Calculated properties

We ran PET-OMAD-S (machine-learned potential) on tetragonal Bi2O2Se (bismuth oxyselenide) in I4/mmm (remark: without LO-TO splitting) and found that its top zone-centre optical mode is 409 cm-1. When cubic V6InSb in Pm-3 is calculated with HSE06 (remark: without LO-TO splitting), the top zone-centre optical mode is 264 cm-1. When orthorhombic MgNiTh2N4 in Pmm2 is calculated with PBEsol (remark: without LO-TO splitting), the top zone-centre optical mode is 611 cm-1. When tetragonal Ti2Pt2NiCuAl2 in P-4m2 is calculated with PET-OMat-S (machine-learned potential) (remark: without LO-TO splitting), the top zone-centre optical mode is 316 cm-1.